We ran r2SCAN+rVV10 on the (201) surface of BaSrI4 in P212121 and found that its γ_surf is 0.31 J/m².